First-principles data

triclinic YBiO (space group P-1, No. 2) | r2SCAN+rVV10 | mean atomic volume 22.8 Å³ per atom
hexagonal InSiPS2 (space group P63mc, No. 186) | r2SCAN+rVV10 | mean atomic volume 23.9 Å³ per atom